Computed values

Compound & Symmetry & Case & Method & Remark & Result \\
\hline
orthorhombic Cu$_2$SiSe$_3$ & #44 & substitutional As on the Se site (next to 3 Cu and 1 Si), 1 in 15 & SOGGA & - & substitution energy 0.98 eV \\
Ti2Pt2Cu2InAl & P-4m2 & neutral Ti-on-Al antisite, 32-atom cell, from the pure elements & r2SCAN+SOC & doubtful: it includes the strain energy of another functional's geometry & formation energy 0.96 eV \\
tetragonal Ti$_5$Se$_4$ & #87 & substitutional Bi on the Ti site (7-fold site), 20% Bi & optB88-vdW & - & density of states within about 0.4 eV of the Fermi level 0.794 states/eV per atom \\
tetragonal MgSr$_4$Ba$_5$ (101) surface & #123 & 8.6 Å film & HSE & - & density of states within about 0.2 eV of the Fermi level 1.178 states/eV per atom \\